Crystal & Symmetry & Case & Functional & Remark & Result \\
\hline
BaGaSi & P63/mmc & - & r2SCAN+rVV10 & - & calculated density 4.94 g/cm^3; energy above the lowest-energy combination of other phases -12 meV/atom; E_coh 3.94 eV atom⁻¹; density of states at the Fermi energy 0.40 per eV per atom \\
LaBiO2Se & Amm2 & no spin & r2SCAN meta-GGA & - & V/N 20.1 Å³/atom \\
orthorhombic ErSc3O6 & No. 73 & - & an optimally tuned hybrid (PBE-based) & 4f levels left out & offset of the lowest direct gap above the band gap, calculated with the optimally tuned hybrid 0.01 eV; tuned short-range Fock exchange fraction α 26.3 %; Wannier spread Ω of the orbital used for tuning 1.20 Å² \\
hexagonal Mg2RhP & No. 194 & element: Rh & r2SCAN meta-GGA & - & average screening-induced shift of the rhodium 3d5/2 level 0.42 eV \\
Li2Cd2Al & R-3m & - & r2SCAN meta-GGA & - & net magnetic moment μ 0.00 μB per atom \\
monoclinic La2AlSiH3 & No. 6 & - & DFT (PBEsol) & - & computed band gap 0.00 eV \\
CaCd(SeCN)4 & I-4 & - & r2SCAN meta-GGA & without LO-TO splitting & highest phonon wavenumber at q = 0 (without LO–TO splitting) 2165 cm^-1 \\
tetragonal ZrTi3Sb2 & No. 123 & - & r2SCAN meta-GGA & - & computed band gap 0.00 eV \\